Calculated properties

| Crystal | Symmetry | Functional | Site moments (Eu) [μB] |
|---|---|---|---|
| C9H13EuN4O9 | #2 | r2SCAN+rVV10 | 5.99 |